DFT results

Within DFT (PBEsol), orthorhombic ordered AuIn0.5Ga0.5S2 (space group P222_1) is found to have a density of 6.628 g/cm^3, a mean nearest-neighbor separation of 2.389 Å, a length of lattice vector a of 5.672 Å, a unit-cell edge length b of 11.10 Å, a length of lattice vector c of 5.623 Å and a mean bond length between the Ga site and its 4 nearest neighbours of 2.306 Å.
Within DFT (r2SCAN), trigonal NbMoSiC3 (space group P3m1) (P3m1-type order, 36% pairs of dissimilar atoms) is found to have a density of 5.621 g/cm^3, a mean nearest-neighbor separation of 1.975 Å, a length of lattice vector a of 3.226 Å and a length of lattice vector c of 33.16 Å.
Within DFT (r2SCAN), monoclinic LiP3O8 (space group C2/m) is found to have a density of 2.844 g/cm^3, a mean nearest-neighbor separation of 1.558 Å, a length of lattice vector a of 7.545 Å, a unit-cell edge length b of 4.861 Å, a length of lattice vector c of 7.313 Å and a β (conventional cell) of 97.26 deg.
trigonal Sr2CoZnO2Te2 (space group P3m1) was studied in hybrid DFT (HSE06), where its density equals 5.177 g/cm^3, its mean nearest-neighbor separation equals 2.226 Å, its length of lattice vector a equals 4.194 Å, its length of lattice vector c equals 12.36 Å and its mean bond length between the Te site and its 3 nearest neighbours equals 2.653 Å.
Within DFT (r2SCAN), TaMoCo3Al3 (space group Pmm2) is found to have a density of 8.143 g/cm^3, a mean nearest-neighbor separation of 2.509 Å, a length of lattice vector a of 2.899 Å, a unit-cell edge length b of 4.358 Å, a length of lattice vector c of 8.631 Å and a mean bond length between the Ta site and its 14 nearest neighbours of 2.793 Å.
Within hybrid DFT (HSE06), tetragonal Sr2LaO3F (space group P4/nmm) is found to have a density of 4.671 g/cm^3, a mean nearest-neighbor separation of 2.297 Å, a length of lattice vector a of 4.506 Å, a length of lattice vector c of 13.35 Å and a mean bond length between the La site and its 5 nearest neighbours of 2.306 Å.
cubic HfCoNi4 (space group F-43m) was studied in DFT (PBEsol), where its density equals 10.94 g/cm^3, its mean nearest-neighbor separation equals 2.452 Å, its length of lattice vector a equals 6.594 Å and its mean bond length between the Co site and its 16 nearest neighbours equals 2.762 Å.
Within DFT (PBEsol), tetragonal La2LuAg (space group I4/mmm) is found to have a density of 8.303 g/cm^3, a mean nearest-neighbor separation of 3.186 Å, a length of lattice vector a of 5.170 Å, a length of lattice vector c of 16.78 Å and a mean bond length between the Lu site and its 4 nearest neighbours of 3.041 Å.